First-principles data

At the HSE12 level, rhombohedral InScAl3N5 (R3m, #160) (-2.4% axial strain in the [0001] direction) shows a cell volume per atom of 11.9 Å³ per atom.
At the HISS level, orthorhombic TiGeSi (Imm2, #44) shows a cell volume per atom of 14.6 Å³ per atom.